First-principles data

[HSE06] alpha-quartz silica (No. 154), Cu at the Si position, charge +1, spin 2, about C2 symmetry, nucleus: O with 1 Si at 1.69 Å and 1 Cu at 1.98 Å, 1.98 Å from the atom with the most spin, mean of 2 alike (remark: a lower, rearranged state exists): Np↑ − Np↓ in the atom's PAW sphere = 0.731 electrons